Simulation summary

| Crystal | System | Functional | Remark | Tail tilt angle θ from the surface normal [deg] |
|---|---|---|---|---|
| clean iridium (111) surface | ordered monolayer of the carboxylic acid C13H23F3O2 (R-COOH → RCOO* + ½ H2, R = 12,12,12-trifluorododecyl), grafting density 3.93 molecules/nm², 1 per simulation cell | rev-vdW-DF2 | this kind of calculation missed its lab check; such tilts were far too large | 46 |
| uncoated NiAl(110) substrate | ordered monolayer of the phosphonic acid C10H6F17O3P (R-PO(OH)2 → RPO3H* + ½ H2, R = 1H,1H,2H,2H-perfluorodecyl), grafting density 2.89 molecules/nm², 1 per simulation cell | rev-vdW-DF2 | this kind of calculation missed its lab check; such tilts were far too large | 49 |
| adsorbate-free rutile-type GeO2(110) | ordered monolayer of the phosphonic acid C18H39O3P (R-PO(OH)2 → RPO3H* + H*, R = octadecyl, H* on a surface anion), grafting density 2.8 molecules/nm², 1 per simulation cell | rev-vdW-DF2 | this kind of calculation missed its lab check; sensitive to the slab's thickness; such tilts were far too large | 60 |
| fully OH-capped 4H-SiC(0001) surface, one OH per topmost Si | ordered monolayer of the silanetriol C6H7F9O3Si (O-H* + R-Si(OH)3 → O-Si(OH)2R* + H2O, R = 1H,1H,2H,2H-perfluorohexyl), grafting density 3.05 molecules/nm², 1 per simulation cell | rev-vdW-DF2 | this kind of calculation missed its lab check; on the hexagonally stacked one of this polytype's two terraces; such tilts were far too large; the silanes aren't cross-linked | 34 |
| clean palladium (111) surface | ordered monolayer of the amine C10H6F17N (R-NH2 → RNH2*, R = 1H,1H,2H,2H-perfluorodecyl), grafting density 2.54 molecules/nm², 1 per simulation cell | rev-vdW-DF2 | this kind of calculation missed its lab check; r2SCAN+rVV10's magnetism here may be an artefact; such tilts were far too large | 51 |
| bare tetragonal SrTiO3(001), SrO-ended | ordered monolayer of the thiol C8H18S (R-SH → RS* + H*, R = octyl, H* on a surface anion), grafting density 3.3 molecules/nm², 1 per simulation cell | rev-vdW-DF2 | this kind of calculation missed its lab check; such tilts were far too large | 54 |
| uncoated TiC(100) substrate | ordered monolayer of the carboxylic acid C13H26O2 (R-COOH → RCOO* + ½ H2, R = dodecyl), grafting density 5.36 molecules/nm², 1 per simulation cell | rev-vdW-DF2 | this kind of calculation missed its lab check; such tilts were far too large | 24 |
| bare (101) surface of anatase TiO2 | ordered monolayer of the carboxylic acid C7H5F9O2 (R-COOH → RCOO* + H*, R = 1H,1H,2H,2H-perfluorohexyl, H* on a surface anion), grafting density 2.58 molecules/nm², 1 per simulation cell | rev-vdW-DF2 | this kind of calculation missed its lab check; such tilts were far too large | 56 |
| clean silver (111) surface | ordered monolayer of the phosphonic acid C4H11O3P (R-PO(OH)2 → RPO3* + H2, R = butyl), grafting density 4.63 molecules/nm², 1 per simulation cell | rev-vdW-DF2 | this kind of calculation missed its lab check; such tilts were far too large | 43 |
| clean gold (111) surface | ordered monolayer of the phosphonic acid C4H11O3P (R-PO(OH)2 → RPO3* + H2, R = butyl), grafting density 4.58 molecules/nm², 1 per simulation cell | rev-vdW-DF2 | this kind of calculation missed its lab check; such tilts were far too large; without the herringbone reconstruction | 40 |
| hexagonal La2O3, clean (0001) surface | ordered monolayer of the thiol C10H5F17S (R-SH → RS* + H*, R = 1H,1H,2H,2H-perfluorodecyl, H* on a surface anion), grafting density 2.49 molecules/nm², 1 per simulation cell | rev-vdW-DF2 | this kind of calculation missed its lab check; such tilts were far too large; includes a rearrangement of the surface | 52 |
| uncoated GaN(10-10) substrate | ordered monolayer of the amine C8H19N (R-NH2 → RNH2*, R = octyl), grafting density 3.04 molecules/nm², 1 per simulation cell | rev-vdW-DF2 | this kind of calculation missed its lab check; such tilts were far too large; protons moved, so the layer isn't quite the equation's product | 59 |